DFT-PBEsol gives a film, in (0001) orientation, of Sc4Pd2Ag (roughly 15 angstroms thick, using the ordered phase's crystallographic axes, outermost scandium atoms replaced by lutetium) a work function φ of 2.65 eV.
hybrid DFT (HSE06) predicts that Ba2MnCrP4O14 in P1 has a mean Mn–neighbor distance (4 nearest neighbors) of 2.124 Å.
OFR2 predicts that a Nb dopant on a Hf site (NbHf) (8-fold site) in Hf5Sn3 in P63/mcm (on 1 of 20 sublattice sites) has a density of states within about 0.4 eV of the Fermi energy of 0.602 states/eV per atom.
DFT-PBEsol predicts that Ta substituting for Nb in Nb2O3 in C2/c (25% Ta) has a density of states within about 0.4 eV of the Fermi energy of 0.270 states/eV per atom.